compound; system; functional; remark; result
amorphous Ga-Zn oxide (Ga:Zn = 5:1); "O atom (bonded to 3 Ga; 2.71 Å from the defect) at interstitial H (charge -1; as H on metal; nearest metals Ga at 1.6 Å, Ga at 2.7 Å, Ga at 3.2 Å, Ga at 3.2 Å and Zn at 3.4 Å)"; HSE06 on r2SCAN geometries; "such values missed their lab check; a learned potential made the glass; usually not the lowest form at this charge; includes a lasting rearrangement of the glass"; NQCC C_Q for ¹⁷O 5.53 MHz
amorphous oxide with a metal composition of In:Ga:Zn = 3:2:1; "O atom (bonded to 3 In and 1 Zn; 3.24 Å from the defect) at an O vacancy holding one H (charge +1; as H on metal; the missing O was bonded to 2 In, 1 Ga and 1 Zn; nearest metals In at 2.0 Å, In at 2.1 Å, Ga at 2.7 Å, Zn at 2.9 Å and Zn at 3.0 Å)"; DFT-r2SCAN; "such values missed their lab check; a learned potential made the glass; the sign means little, as η is near 1"; "NQCC C_Q for ¹⁷O -3.15 MHz; electric field gradient asymmetry parameter 1"
amorphous In-Ga oxide (In:Ga = 1:5); O atom (bonded to 3 Ga at 1.88 to 1.91 Å) (the higher in coupling of 2 such), defect-free, quenched sample 5; LAK on r2SCAN geometries; "such values missed their lab check; a learned potential made the glass"; NQCC C_Q for ¹⁷O 6.21 MHz
a-Ga-Zn-O (cation ratio Ga:Zn = 2:1); "O atom (bonded to 3 Ga; 2.80 Å from the defect) at an O vacancy with one H 3.6 Å away (charge -1; as H on metal; the missing O was bonded to 2 Ga and 1 Zn; the metals nearest to the vacant site are Ga at 1.5 Å, Ga at 1.6 Å, Zn at 2.1 Å, Ga at 3.2 Å and Ga at 3.2 Å)"; HSE06 on r2SCAN geometries; "such values missed their lab check; a learned potential made the glass; metals trap two of the electrons; includes a lasting rearrangement of the glass"; NQCC C_Q for ¹⁷O 5.97 MHz
Ga₂O₃ with an amorphous structure; "O atom (bonded to 3 Ga; 2.64 Å from the defect) at an O vacancy (charge +2; the missing O was bonded to 3 Ga; nearest metals Ga at 1.6 Å, Ga at 2.5 Å, Ga at 2.7 Å, Ga at 3.2 Å and Ga at 3.3 Å)"; LAK on r2SCAN geometries; "such values missed their lab check; a learned potential made the glass"; NQCC C_Q for ¹⁷O 6.37 MHz
amorphous oxide with a metal composition of In:Ga:Zn = 2:3:1; "O atom (bonded to 2 In and 1 Ga; 2.68 Å from the defect) at interstitial H (charge +1; as a hydroxyl; nearest metals Ga at 2.4 Å, Ga at 2.7 Å, Ga at 2.7 Å, Ga at 3.4 Å and In at 3.5 Å)"; HSE06 on r2SCAN geometries; "such values missed their lab check; a learned potential made the glass"; NQCC C_Q for ¹⁷O 4.61 MHz
amorphous In-Ga-Zn oxide (In:Ga:Zn = 1:4:1); "O atom (bonded to 3 Ga; 2.11 Å from the defect) at an O vacancy holding two H (charge +2; as one H on metal and a hydroxyl; the missing O was bonded to 2 Ga and 1 Zn; nearest metals Ga at 1.8 Å, Ga at 1.9 Å, Zn at 2.6 Å, Ga at 2.9 Å and Ga at 3.7 Å)"; HSE06 on r2SCAN geometries; "such values missed their lab check; a learned potential made the glass"; NQCC C_Q for ¹⁷O 5.45 MHz
a-In-Ga-O (cation ratio In:Ga = 1:2); "O atom (bonded to 1 In and 2 Ga; 2.45 Å from the defect) at interstitial H (charge -1; as H on metal; nearest metals Ga at 1.6 Å, Ga at 2.0 Å, Ga at 2.9 Å, Ga at 3.0 Å and In at 3.1 Å)"; LAK on r2SCAN geometries; "such values missed their lab check; a learned potential made the glass; usually not the lowest form at this charge"; NQCC C_Q for ¹⁷O 4.62 MHz
a-In-Zn-O (cation ratio In:Zn = 1:2); "O atom (bonded to 1 In and 3 Zn; 3.23 Å from the defect) at interstitial H (charge -1; as H on metal; nearest metals Zn at 1.6 Å, In at 1.9 Å, Zn at 2.1 Å, Zn at 2.6 Å and Zn at 3.2 Å)"; DFT-r2SCAN; "such values missed their lab check; a learned potential made the glass; usually not the lowest form at this charge; the sign means little, as η is near 1"; "NQCC C_Q for ¹⁷O -1.83 MHz; electric field gradient asymmetry parameter 0.95"
a-In-Ga-O (cation ratio In:Ga = 1:1); "O atom (bonded to 1 In and 2 Ga; 3.84 Å from the defect) at interstitial H (charge -1; as a hydroxyl; nearest metals Ga at 2.4 Å, Ga at 2.6 Å, Ga at 2.6 Å, In at 2.7 Å and In at 3.4 Å)"; DFT-r2SCAN; "such values missed their lab check; a learned potential made the glass; metals trap two of the electrons, and in HSE06 such forms are almost never as stable as charge +1"; "NQCC C_Q for ¹⁷O 4.91 MHz; electric field gradient asymmetry parameter 0.43"
amorphous In-Ga-Zn oxide (In:Ga:Zn = 2:1:1); O atom (bonded to 1 In and 2 Ga at 1.80 to 2.20 Å), defect-free, quenched sample 8; LAK on r2SCAN geometries; "such values missed their lab check; a learned potential made the glass; the sign means little, as η is near 1"; NQCC C_Q for ¹⁷O 4.49 MHz
amorphous In-Ga-Zn oxide (In:Ga:Zn = 2:1:3); O atom (bonded to 1 In and 2 Zn at 1.87 to 2.10 Å), defect-free, quenched sample 4; LAK on r2SCAN geometries; "such values missed their lab check; a learned potential made the glass"; NQCC C_Q for ¹⁷O 3.91 MHz
In₂O₃ with an amorphous structure; "O atom (bonded to 4 In; 3.51 Å from the defect) at an O vacancy holding two H (charge +2; as one H on metal and a hydroxyl; the missing O was bonded to 4 In; nearest metals In at 2.0 Å, In at 2.3 Å, In at 2.4 Å, In at 2.9 Å and In at 4.0 Å)"; DFT-r2SCAN; "such values missed their lab check; a learned potential made the glass"; "NQCC C_Q for ¹⁷O 2.24 MHz; electric field gradient asymmetry parameter 0.44"
a-In-Zn-O (cation ratio In:Zn = 5:1); "O atom (bonded to 4 In; 2.91 Å from the defect) at an O vacancy holding two H (charge 0; as two H on metals; the missing O was bonded to 3 In; nearest metals In at 1.8 Å, In at 2.3 Å, In at 2.4 Å, In at 3.1 Å and In at 3.3 Å)"; HSE06 on r2SCAN geometries; "such values missed their lab check; a learned potential made the glass"; NQCC C_Q for ¹⁷O -3.03 MHz
a-InGaZnO₄ obtained at a quenching rate of 270 K ps⁻¹; "O atom (bonded to 3 In and 1 Ga; 3.84 Å from the defect) at interstitial H (charge +1; as a hydroxyl; nearest metals Ga at 2.4 Å, Zn at 2.5 Å, Ga at 3.2 Å, Ga at 3.3 Å and In at 3.4 Å)"; LAK on r2SCAN geometries; "such values missed their lab check; a learned potential made the glass"; NQCC C_Q for ¹⁷O -2.13 MHz
a-In-Zn-O (cation ratio In:Zn = 1:1); "O atom (bonded to 1 In and 2 Zn; 3.43 Å from the defect) at an O vacancy (charge +2; the missing O was bonded to 1 In and 3 Zn; nearest metals In at 1.9 Å, Zn at 2.2 Å, Zn at 2.6 Å, Zn at 3.0 Å and Zn at 3.3 Å)"; LAK on r2SCAN geometries; "such values missed their lab check; a learned potential made the glass; includes a lasting rearrangement of the glass"; NQCC C_Q for ¹⁷O 3.61 MHz
amorphous In-Zn oxide (In:Zn = 2:1); "O atom (bonded to 4 In; 3.07 Å from the defect) at interstitial H (charge -1; as a hydroxyl; nearest metals Zn at 2.4 Å, Zn at 2.5 Å, In at 2.7 Å, In at 2.8 Å and In at 3.0 Å)"; LAK on r2SCAN geometries; "such values missed their lab check; a learned potential made the glass; metals trap two of the electrons, and in HSE06 such forms are almost never as stable as charge +1; includes a lasting rearrangement of the glass"; NQCC C_Q for ¹⁷O -1.59 MHz
a-In-Zn-O (cation ratio In:Zn = 1:5); "O atom (bonded to 1 In and 3 Zn; 3.39 Å from the defect) at interstitial H (charge -1; as H on metal; nearest metals Zn at 1.7 Å, Zn at 1.7 Å, Zn at 2.6 Å, In at 2.6 Å and In at 3.3 Å)"; LAK on r2SCAN geometries; "such values missed their lab check; a learned potential made the glass; usually not the lowest form at this charge"; NQCC C_Q for ¹⁷O -1.91 MHz
a-Ga-Zn-O (cation ratio Ga:Zn = 1:1); O atom (bonded to 1 Ga and 3 Zn at 1.91 to 2.17 Å), pristine, quenched model 8; LAK on r2SCAN geometries; "such values missed their lab check; a learned potential made the glass"; NQCC C_Q for ¹⁷O -2.83 MHz
amorphous oxide with a metal composition of In:Ga:Zn = 1:1:2; "O atom (bonded to 1 In, 1 Ga and 2 Zn; 2.39 Å from the defect) at an O vacancy with one H 3.1 Å away (charge -1; as H on metal; the missing O was bonded to 1 In, 1 Ga and 2 Zn; the metals nearest to the vacant site are In at 1.7 Å, In at 2.1 Å, Zn at 2.2 Å, Ga at 2.7 Å and Zn at 3.2 Å)"; LAK on r2SCAN geometries; "such values missed their lab check; a learned potential made the glass; metals trap two of the electrons, and in HSE06 such forms are almost never as stable as charge +1; includes a lasting rearrangement of the glass"; NQCC C_Q for ¹⁷O 3.05 MHz
a-Ga-Zn-O (cation ratio Ga:Zn = 1:2); "O atom (bonded to 1 Ga and 3 Zn; 3.58 Å from the defect) at an O vacancy with one H 2.4 Å away (charge -1; as H on metal; the missing O was bonded to 1 Ga and 3 Zn; the metals nearest to the vacant site are Zn at 1.6 Å, Ga at 1.8 Å, Zn at 2.0 Å, Zn at 2.5 Å and Zn at 3.5 Å)"; DFT-r2SCAN; "such values missed their lab check; a learned potential made the glass; metals trap two of the electrons, and in HSE06 such forms are almost never as stable as charge +1"; "NQCC C_Q for ¹⁷O 2.89 MHz; electric field gradient asymmetry parameter 0.40"
amorphous oxide with a metal composition of In:Ga:Zn = 4:1:1; "O atom (bonded to 3 In and 1 Zn; 3.04 Å from the defect) at interstitial H (charge -1; as H on metal; nearest metals Zn at 1.8 Å, In at 1.8 Å, Zn at 3.2 Å, Ga at 3.4 Å and Ga at 3.7 Å)"; LAK on r2SCAN geometries; "such values missed their lab check; a learned potential made the glass; usually not the lowest form at this charge; includes a lasting rearrangement of the glass"; NQCC C_Q for ¹⁷O -3.43 MHz
a-Ga-Zn-O (cation ratio Ga:Zn = 1:5); "O atom (bonded to 4 Zn; 3.17 Å from the defect) at an O vacancy (charge +2; the missing O was bonded to 1 Ga and 2 Zn; nearest metals Zn at 2.2 Å, Zn at 2.3 Å, Ga at 2.7 Å, Ga at 3.1 Å and Zn at 3.3 Å)"; LAK on r2SCAN geometries; "such values missed their lab check; a learned potential made the glass; includes a lasting rearrangement of the glass"; NQCC C_Q for ¹⁷O -1.89 MHz
amorphous In-Ga-Zn oxide (In:Ga:Zn = 3:1:1); O atom (bonded to 2 In and 1 Ga at 1.92 to 2.17 Å), defect-free, quenched sample 5; LAK on r2SCAN geometries; "such values missed their lab check; a learned potential made the glass"; NQCC C_Q for ¹⁷O 5.60 MHz